Computed values

Calculations on ErCoSi2 (erbium cobalt silicide) (Cmcm) with r2SCAN meta-GGA yield a mean atomic volume of 16 Å3/atom.
With r2SCAN+D3(BJ), we obtain for Hf at the In position (6-fold site) in In3Se4 (indium selenide) (R-3m) (1/12 substitution) a substitution energy E_sub of -0.8 eV.
With r2SCAN meta-GGA, we obtain for the (110) surface of MnFe2PtNi2 (P4mm) (3.7 Å film) (remark: not the ground state) a net magnetic moment μ of 2.0 μ_B/atom.
Calculations on intermetallic Ni2Cu2Al3 (11-20) (R3m) (film 4.0 angstroms in thickness) with r2SCAN meta-GGA yield a computed bandgap energy of 0.0 eV.